Calculations on Ta₂W₃Pb (Cmmm) with r²SCAN yield a formation energy per atom of 0.38 eV per atom. Calculations on LiSmSe₂ (R3̄m) with r²SCAN yield a volume per atom of 24.3 Å^3/atom. With vdW-DF3-opt1, we obtain for Zn₂CdHg₂Se₂Te₃ (P1) (P1 order with 59% unlike pairs) (remark: doubtful: it includes the strain energy of another functional's geometry) an E − E(Cm order, 54% unlike pairs) of 0.194 meV/atom. Calculations on CsMgIrCl₆ (P312) with HLE17 (remark: doubtful) yield an electron effective mass m* of 5.33 mₑ. Calculations on Ti₃PtAu₂ (P4/mmm) with r2SCAN+SOC yield a total magnetic moment per atom of 0.47 μ_B/atom. With HSE, we obtain for LiFeHfTiO₆ (R3) a total magnetic moment per atom of 0.50 μ_B/atom. With r2SCAN+rVV10, we obtain for ScCoBC (Pm) (Pm order with 100% unlike pairs) a density of states within about 0.4 eV of the Fermi energy of 0.577 states/eV per atom and an energy difference ΔE with respect to the Pmm2 ordered configuration of -47.51 meV/atom. Calculations on Sr₄CaZn (P4/mmm) (-2.4% biaxial strain in the (001) plane) with r²SCAN yield a volume per atom of 43.2 Å^3/atom.